Calculated properties

We ran DFT (r2SCAN) on Cd1 Cu1 O3 Zn1 (P-3m1) and found that its volume is 11 Å³ per atom.